Calculated properties

According to HSE, GaN (space group P63/mmc, #194) (remark: doubtful: it includes the strain energy of another functional's geometry) has an E − EWZ of 634.8 meV atom⁻¹. At the HSE03 level, B3 BeS (remark: doubtful: it includes the strain energy of another functional's geometry) shows an E − EWZ of -6.82 meV atom⁻¹. At the HSE level, rock-salt AlN (remark: doubtful: it includes the strain energy of another functional's geometry) shows an E − EWZ of 156.6 meV atom⁻¹. According to RPA@r²SCAN, LaN (space group P63/mmc) has an E − EWZ of 273.7 meV atom⁻¹.